First-principles data

Within r²SCAN-D4//ωB97X-D3(BJ), the SnH(C2H4) + H⁺ + 2e⁻ channel in the electron ionization of gas-phase SnH2(C2H4) (remark: not checked against measurements) is found to have a thermodynamic threshold (T = 0 K) of 16.08 eV. Within PBE0-D3(BJ), gaseous ZnMe2(OMe2) is found to have a Zn-C bond length (central atom to ligand) of 1.941 Å, a Zn-O bond length (central atom to ligand) of 2.436 Å, a q_IAO of the central Zn of 1.21 e and a QTAIM charge on the central Zn of 0.88 e. Within LAK + Landauer transport, the C11b MoSi2(110) / 4 atomic planes of bcc Mo(110) / C11b MoSi2(110) junction (listed from the bottom up, matched at 4:10:4 surface cells, strained by up to 0.9%, each crystal's close-packed rows turned from the last one's by 4° then 4°) (remark: the same calculation in r2SCAN missed its lab check on sharp joins of pure metals; an idealized interface; sensitive to the cell, as the crystal has few channels) is found to have an areal resistance of 22.2 fΩ m², a mean electron reflection probability of 69.8 % and a Landauer conductance per unit area of 0.03139 ×10¹⁵ S/m². Within transition-state theory on RPBE//r²SCAN+rVV10, the etch step (*O)SiF3 + CF4(g) → *OCF3 + SiF4(g) (CF4 breaking the last Si-O back bond; once the site has reacted with 1 HF) on amorphous SiO2 with 4.1 × 10¹⁴ F atoms/cm² (at the Si that starts bonded to F at 1.56, F at 1.57, F at 1.57 and O at 1.61 Å, whose 1.61 Å bond breaks, 1.45 nm² cell) (remark: r2SCAN+rVV10 missed its lab check on barriers; one patch of a glass that a learned potential made; one site of one small amorphous model; the surface is metastable, as it has a lower form) is found to have a decadic logarithm of the barrier-crossing frequency per vacant site in s⁻¹ from the gas at 1 Torr and 25 °C of -63.8, a decadic logarithm of the barrier-crossing frequency per vacant site in s⁻¹ from the gas at 1 Torr and 250 °C of -35.8 and a decadic logarithm of the barrier-crossing frequency per vacant site in s⁻¹ from the gas at 1 Torr and 600 °C of -20.7. Within scalar-relativistic ωB97M-V, an isolated neutral F–La atom pair (lowest electronic state found, relative to the separate atoms) (remark: not checked against measurements) is found to have an interaction energy at a separation of 0.2 Å of 9013.0 eV, an interaction energy at a separation of 0.25 Å of 5536.0 eV, an interaction energy at a separation of 0.3 Å of 3662.0 eV, an interaction energy at a separation of 0.4 Å of 1800.3 eV, an interaction energy at a separation of 0.45 Å of 1294.5 eV and an interaction energy at a separation of 0.5 Å of 950.5 eV. the gas-phase ion-pair formation e⁻ + Mo(Me-amd)2 → Mo(Me-amd)⁺ + Me-amd⁻ + e⁻ (Me-amd: N,N'-dimethylacetamidinato) was studied in B2GP-PLYP-D3(BJ)//ωB97X-D3(BJ) (remark: not checked against measurements), where its thermodynamic threshold (T = 0 K) equals 8.40 eV. interstitial hydrogen in amorphous indium zinc oxide (In:Zn = 1:3) (153-atom sample no. 3) was studied in HSE06 (relaxed in HSE06) + transition-state theory with r²SCAN prefactors (remark: a learned potential made the glass; the activation energy is too high, to judge by measurements), where its log₁₀(D / cm² s⁻¹) in charge state +1 at 100 °C equals -20.9, its log₁₀(D / cm² s⁻¹) in charge state +1 at 200 °C equals -16.7, its log₁₀(D / cm² s⁻¹) in charge state +1 at 300 °C equals -14.0 and its log₁₀(D / cm² s⁻¹) in charge state +1 at 400 °C equals -12.0. Within B3LYP-D4/C-PCM, the reaction of Si(OCH3)2(CH2CH2CH3)-OCH3 with the OH⁻ ion in water that breaks the Si-O bond (3 further explicit waters, etchant at 1 mol/L, associative path) (remark: this method missed its lab check) is found to have a free-energy increase ΔG at 25 °C between the two states identified by ωB97M-V as setting the barrier of 82.5 kJ mol⁻¹. Within r²SCAN+rVV10, an F atom (bonded to Br; accepting 2 H bonds from O; one of 3 alike) of intact adsorbed BrF3 on α-Al2O3 (0001) (hydroxylated, bridging OH: 15.3 nm⁻²) (coverage 0.73 per nm²) is found to have an internuclear distance of the fluorine-bromine bond of 1.90 Å, a min. accepted H-bond length (H···A, donor O) of 1.84 Å and a height h above the top non-H atom of the adsorbate-free slab of 2.4 Å. Within rev-vdW-DF2, CHNH2(ads) on the mixed Mo–Si termination of tetragonal MoSi2(110) is found to have a Bader net charge Q_ads of -1.20 e, an adsorbate-induced work function change, one adsorbate per 1.25 nm² of -0.56 eV and a highest harmonic wavenumber of the adsorbate of 3381 cm⁻¹. the gas-phase ligand exchange MoCp(CO)2(NO) + AlH3 → MoH(CO)2(NO) + AlH2Cp was studied in transition-state theory with Eckart tunneling on ωB97M-V//ωB97X-D3(BJ) (remark: not checked against measurements; in ωB97M-V at 300 °C it's limited by the products' separation, so only an upper bound; one step's saddle wasn't found in DFT), where its log10 P_rxn (per collision, T = 100 °C, high-pressure limit) equals -29.2, its log10 P_rxn (per collision, T = 200 °C, high-pressure limit) equals -22.4, its log10 P_rxn (per collision, T = 300 °C, high-pressure limit) equals -18.0 and its log10 P_rxn (per collision, T = 400 °C, high-pressure limit) equals -14.9. Within r²SCAN+rVV10//rev-vdW-DF2, H2 adsorbed on Ru(0001) precovered with 1.9 acac per nm² (1.59 nm² cell, acac: acetylacetonate) (remark: the same calculation in rev-vdW-DF2 missed its lab check on clean surfaces; an adsorbed state may be short-lived; it may split as it lands; the clean surface's cell may differ in width) is found to have a change in E_ads with respect to the pristine surface (positive = less strongly bound) of 0.13 eV. CH2CHC(ads) → CHCHC(ads) + H(ads) on the Ir(211) surface was studied in harmonic transition-state theory on RPBE//rev-vdW-DF2, where its log10 of the forward rate constant in s⁻¹ at 200 °C equals 11.5, its log10 of the forward rate constant in s⁻¹ at 300 °C equals 11.8, its log10 of the forward rate constant in s⁻¹ at 400 °C equals 12.0 and its log10 of the backward rate constant in site⁻¹ s⁻¹ at 300 °C and unit coverages equals 5.9. gaseous ZnCl2 in the saturated vapor over solid ZnCl2 (layered structure, space group P42/nmc, 2 formula units per primitive cell) was studied in rev-vdW-DF2 (remark: this method missed its lab check on differences between like compounds; melting and decomposition are ignored; this functional's sublimation energies depend on the pseudopotentials), where its gas-phase mole fraction at the 1 Torr saturation temperature equals 1. Within B3LYP-D4/C-PCM, Si(OH)3-OGe(OH)3 dissolved in water (before any attack on the bond shown by the dash) is found to have a length of the Si–O bond to the leaving group of 1.628 Å. interstitial H at the coincidence interface of NiAl(110) with bcc Ta(110) (one solute atom per 0.70 nm², matched at 2:3 surface cells, rotated by 0°, Ta strained by 0.1% and 0.1%) was studied in r²SCAN (remark: not checked against measurements; an idealized interface, with no sites tried inside the Ta; the conductor would break within itself first), where its energy to move a solute from an interstitial site in bulk NiAl to the NiAl fracture surface (negative if bound) equals -1.19 eV. Within harmonic transition-state theory on RPBE//rev-vdW-DF2, SiCl3CH3* dissociation to SiCl2CH3* + Cl* on Si-terminated RhSi(011), a MnP-type structure indexed with b < a < c (remark: the reactant is unbound in this method, so this means little) is found to have a log10 of the forward rate constant in s⁻¹ at 200 °C of -0.3, a log10 of the forward rate constant in s⁻¹ at 300 °C of 1.9 and a log10 of the forward rate constant in s⁻¹ at 400 °C of 3.5. Within HSE, titanium diantimonide (I4/mcm) (r2SCAN structure) is found to have a product of bulk resistivity and electron mean free path for current along a, with constant mean free path of 79.8 ×10⁻¹⁶ Ω m², a c-axis ρ₀λ figure of merit in the constant-mean-free-path approximation of 57.2 ×10⁻¹⁶ Ω m² and a ρ×λ figure of merit (constant mean free path, from the isotropic average of the conductivity tensor) of 70.5 ×10⁻¹⁶ Ω m². The reaction BCl3(g) → BCl2* + Cl* (dissociative adsorption) at two bonded surface atoms (bare Si and bare Si) on H-terminated Si(110) except at the reaction site (1.25 nm² cell) was studied in transition-state theory on r²SCAN+rVV10 (remark: this method missed its lab check on barriers; a barrierless path may exist), where its log10 of the number of barrier crossings per second per free site from the gas at 1 Torr, 400 °C equals 3.7, its log10 of the number of barrier crossings per second per free site from the gas at 1 Torr, 600 °C equals 3.4, its log10 of the number of barrier crossings per second per free site from the gas at 1 Torr, 800 °C equals 3.2, its log10 of the number of barrier crossings per second per free site from the gas at 1 Torr, 1000 °C equals 3.1, its lg(k/s⁻¹), adsorbed state → TS, at 400 °C equals 11.8 and its lg(k/s⁻¹), adsorbed state → TS, at 600 °C equals 11.9. Within r²SCAN, an O atom (bonded to 3 Ga; 2.53 Å from the defect) at an O vacancy holding two H (charge +2; as one H on metal and a hydroxyl; the missing O was bonded to 1 In and 2 Ga; nearest metals Ga at 1.6 Å, In at 2.1 Å, Ga at 2.7 Å, Ga at 3.0 Å and In at 3.2 Å) in In-Ga-O in the amorphous phase (In:Ga at. ratio 1:1) (remark: not checked against measurements; a learned potential made the glass; without the cell's charged background, about 0.2 eV higher per unit of positive charge; with the core hole its sign may differ) is found to have an O 1s BE shift (initial state only) vs. mean O BE of the defect-free film of 0.00 eV and an initial-state chemical shift of the O 1s XPS binding energy from the same atom's defect-free value of 0.25 eV. Within transition-state theory on r²SCAN+rVV10, Mo/Mo(110), single adatom at a close-packed step with alternating Mo and Ru edge atoms (remark: this method missed its lab check on barriers; the slab's magnetism may be an artefact; the added element's arrangement is assumed) is found to have a rate constant k(25 °C) per path for terrace hops of 1.8 s⁻¹, a rate constant k(100 °C) per path for terrace hops of 490 s⁻¹, a rate constant k(250 °C) per path for terrace hops of 280000 s⁻¹ and a rate constant k(400 °C) per path for terrace hops of 9.6e+06 s⁻¹. A C atom (in C5MoO5; bonded to O and Mo; one of 3 alike) of the adsorbed product of the step Mo(CO)6 → Mo(CO)5* + CO* on uncovered (111) face of copper (coverage 1.14 per nm²) was studied in r²SCAN ΔSCF on r²SCAN+rVV10 geometries (remark: not checked against measurements; the product may have lower forms), where its C 1s core-level shift (work function of the adsorbate-free surface added) with respect to C bound to O and Mo in gaseous molybdenum hexacarbonyl equals -2.52 eV, its initial-state part of the C 1s shift (relative to C bonded to O and Mo in gaseous hexacarbonylmolybdenum, after adding the adsorbate-free surface's work function) equals 0.00 eV and its final-state (screening) part of the C 1s shift (relative to C bonded to O and Mo in gaseous hexacarbonylmolybdenum, after adding the adsorbate-free surface's work function) equals -2.52 eV. the fcc Cu(111) / 7 atomic planes of N-terminated rock-salt TiN(111) / hcp Ru(0001) junction (listed from the bottom up, matched at 13:9:12 surface cells, strained by up to 2.5%, each crystal's close-packed rows turned from the last one's by 14° then 30°) was studied in RPBE (remark: the same calculation in r2SCAN missed its lab check; an idealized interface), where its work of adhesion of the interface between the lower Cu and the TiN layer equals 0.96 J m⁻² and its W_adh (TiN/upper Ru) equals 1.91 J m⁻². Within r²SCAN+rVV10, Cr(CO)6 on an initially clean (111) surface of CoSi2, topmost layers Si-Co-Si (coverage 0.91 per nm², intact) is found to have a shortest non-bonded adsorbate O to surface Si distance of 3.59 Å.